Computed values

According to DFT (r2SCAN), Mg4GaAl (Amm2) has a bulk modulus B of 50 GPa.
According to DFT (r2SCAN), La6NiGa2 (P-62m) has a bulk modulus B of 41 GPa.
At the DFT (r2SCAN) level, Y3MgNi14 (R3m) shows a bulk modulus B of 152 GPa.
At the DFT (r2SCAN) level, Au2Sn (I4/mmm) shows a bulk modulus B of 96 GPa.
At the r2SCAN+rVV10 level, Bi2Cu2ScO4Te2 (I4/mmm) shows a bulk modulus B of 76 GPa.
According to DFT (r2SCAN), LaAgZn3 (Cmcm) has a bulk modulus B of 76 GPa.
At the DFT (r2SCAN) level, SrMgAl2 (Cmcm) shows a bulk modulus B of 42 GPa.
According to r2SCAN+rVV10, Tl2Pb(SeO4)2 (R-3m) has a bulk modulus B of 47 GPa.